First-principles data

With hybrid DFT (HSE06), we obtain for Be on Al's site in α-Al2O3 in R-3c (charge +2, spin 3/2, about C3 symmetry, nucleus: Al with 6 O at 1.83 to 2.00 Å, 2.0 Å from the atom with the most spin) (remark: the isotropic part lacks core polarization) a ²⁷Al isotropic hyperfine coupling constant of -12.6 MHz and a ²⁷Al anisotropic hyperfine constant b (A∥ = a + 2b) of -0.04 MHz.
With hybrid DFT (HSE06), we obtain for the Ge–Zr complex (Ge_Al–Zr_Al) in AlN (charge -1, spin 1/2, about Cs symmetry, nucleus: Al with 4 N at 1.87 to 1.90 Å, 3.01 Å from the atom with the most spin, mean of 2 alike) (remark: the isotropic part lacks core polarization) a ²⁷Al isotropic hyperfine coupling constant of 6.85 MHz and a ²⁷Al anisotropic hyperfine constant b (A∥ = a + 2b) of 0.90 MHz.